Calculated properties

Q: What does hybrid DFT (HSE06) give for Si on Hf's site next to W on Hf's site in monoclinic HfO2 (space group P21/c) (charge -1, spin 1/2, about C1 symmetry, nucleus: O with 1 W at 2.06 Å and 2 Hf at 2.09 to 2.14 Å, 2.06 Å from the atom with the most spin) (remark: may be spin-contaminated)?
A: The isotropic ¹⁷O hyperfine coupling a is 51.1 MHz, the axial ¹⁷O hyperfine coupling b (A∥ = a + 2b) is 6.58 MHz, the quadrupole coupling eQVzz/h of ¹⁷O is -2.20 MHz, the field-gradient asymmetry η is 0.33, the net spin on the atom (in its Voronoi cell) is 0.017 electrons and the net s spin on the atom (in its PAW sphere) is -0.006 electrons.